low-density amorphous structure of InGaZnO4 at 4.75 grams per cubic centimetre, O atom (bonded to 2 In and 1 Ga at 1.85 to 2.17 Å), pristine, quenched model 5 | DFT (r2SCAN) (remark: such values missed their lab check; a learned potential made the glass) | ¹⁷O QCC (C_Q): -3.91 MHz | electric field gradient asymmetry parameter: 0.56